Crystal; Space group; Theory; Density of states within about 0.2 eV of the Fermi energy [states/eV per atom]
Ta2Cr3; I4/mmm; DFT-PBEsol; 0.683